Q: What does PBEsol give for In4GaP5 (I-4)?
A: The hole mass (harmonic mean over directions) is 0.137 m_e, the shear modulus (Hill average) is 35.50 GPa, the Young's modulus (Hill average) is 91.10 GPa, the elastic constant C11 is 109.5 GPa and the elastic constant C12 is 45.81 GPa.

Q: What does r2SCAN give for a neutral V_Ti center (site 2 of 3) in C₆Ti₅Zr (P4/mmm) (simulation box of 48 atoms)?
A: The mean outward shift of the defect site's first shell of neighbours is 0.068 Å and the largest shift of a host atom is 0.083 Å.